DFT results

r2SCAN gives an O atom (bonded to 2 Ga and 1 Zn; 3.27 Å from the defect) at an O vacancy (charge +2; the missing O was bonded to 1 In and 2 Ga; nearest metals In at 2.1 Å, Ga at 2.6 Å, Ga at 2.6 Å, In at 3.3 Å and Zn at 3.4 Å) in amorphous InGaZnO4 of low density (5.53 g/cm³) (remark: not checked against measurements; a learned potential made the glass; without the cell's charged background, about 0.2 eV higher per unit of positive charge; with the core hole its sign may differ) a ΔEB(O 1s, initial state) with respect to the pristine-film O average of 0.13 eV and a defect-induced initial-state shift in the O 1s binding energy of the same atom of -0.02 eV.